DFT results

1. BeCd3STe3 (P3m1): HSE06 density 5.277 g/cm³, mean distance to the nearest neighbour 2.618 Å, lattice constant a 4.358 Å, lattice constant c 14.56 Å, mean distance from the Be site to its 4 nearest neighbours 2.525 Å
2. Ti6AlSb2 (P-62m): WC calculated band gap 0.00 eV